the study of a defect (r2SCAN+rVV10, against HSE06's band edges) gives the hydrogen interstitial in palladium disulfide (PdS₂) in P2₁/c an energy of formation of the defect with the Fermi energy at the gap centre, in the growth limit that favours it of 1.45 eV.

the study of a defect (r2SCAN, against HSE06's band edges) predicts that interstitial H in LiCu3I4 in Pnma has an energy of formation of the defect with the Fermi energy at the gap centre, in the growth limit that favours it of 1.19 eV.

the study of a defect (r2SCAN, against HSE06's band edges) gives the hydrogen interstitial in B₃Ba₅KO₉Po in I4/mcm an energy of formation of the defect with the Fermi energy at the gap centre, in the growth limit that favours it of 0.45 eV.

the study of a defect (r2SCAN, against HSE06's band edges) gives yttrium-site chromium in BiO₃Y₃ in C2/m an energy of formation of the defect with the Fermi energy at the gap centre, in the growth limit that favours it of 1.16 eV.

the study of a defect (r2SCAN+rVV10, against HSE06's band edges) predicts that the hydrogen interstitial in silver bismuth tetraiodide (AgBiI₄) in P4₁22 has an energy of formation of the defect with the Fermi energy at the gap centre, in the growth limit that favours it of 1.89 eV and a formation energy of interstitial H⁺ with the Fermi level at the valence band maximum of 0.44 eV.

the study of a defect (r2SCAN+rVV10, against HSE06's band edges, with one trapped carrier's self-interaction removed) gives magnesium-site lithium in olivine-type Mg₂S₄Si in Pnma an energy of formation of the defect with the Fermi energy at the gap centre, in the growth limit that favours it of -0.26 eV.

the study of a defect (r2SCAN, against HSE06's band edges) gives oxygen-site nitrogen in calcium metasilicate (CaSiO₃) in C2/c an energy of formation of the defect with the Fermi energy at the gap centre, in the growth limit that favours it of 1.08 eV.

the study of a defect (r2SCAN, against HSE06's band edges) predicts that interstitial H in LiZnAlAs2 in P-4m2 has an energy of formation of the defect with the Fermi energy at the gap centre, in the growth limit that favours it of 1.80 eV.

the study of a defect (r2SCAN+rVV10, against HSE06's band edges) gives the hydrogen interstitial in Cu₂Ge₃I₄Te₂ in P3̄m1 an energy of formation of the defect with the Fermi energy at the gap centre, in the growth limit that favours it of 1.40 eV.

the study of a defect (r2SCAN+rVV10, against HSE06's band edges) gives the hydrogen interstitial in F₃InMg in Pm3̄m an energy of formation of the defect with the Fermi energy at the gap centre, in the growth limit that favours it of 1.91 eV.

the study of a defect (r2SCAN, against HSE06's band edges, with one trapped carrier's self-interaction removed) predicts that P on S's site in AgCd2GaS4 in Pmn21 has an energy of formation of the defect with the Fermi energy at the gap centre, in the growth limit that favours it of 1.40 eV.

the study of a defect (r2SCAN+rVV10, against HSE06's band edges) predicts that interstitial H in W2As3TeSe3 in P312 has an energy of formation of the defect with the Fermi energy at the gap centre, in the growth limit that favours it of 1.25 eV.

the study of a defect (r2SCAN, against HSE06's band edges, with one trapped carrier's self-interaction removed) predicts that a cadmium-site vacancy in Al₃CdP₅Si in P2₁ has an energy of formation of the defect with the Fermi energy at the gap centre, in the growth limit that favours it of 1.93 eV.

the study of a defect (r2SCAN, against HSE06's band edges) gives the hydrogen interstitial in PRuSe in P2₁/c an energy of formation of the defect with the Fermi energy at the gap centre, in the growth limit that favours it of 1.62 eV.

the study of a defect (r2SCAN, against HSE06's band edges) predicts that the hydrogen interstitial in Be₂CuGaTe₄ in I4̄2m has an energy of formation of the defect with the Fermi energy at the gap centre, in the growth limit that favours it of 1.80 eV.

the study of a defect (r2SCAN, against HSE06's band edges) predicts that the cobalt interstitial in R-niobia has an energy of formation of the defect with the Fermi energy at the gap centre, in the growth limit that favours it of -1.54 eV and an E_f(Co_i) at EF = E_VBM + Eg/2 with μ_Co at its elemental value of -1.54 eV.